ordered Mg₀.₇₅Cd₀.₂₅Te in P4̄3m, No. 215, palladium-for-cadmium substitution, atomically ordered alloy; r2SCAN+rVV10; distance between Pd and its nearest neighbor Te in the -1 charge state 2.70 angstrom; displacement of Pd from the lattice site in charge state -1 0.01 angstrom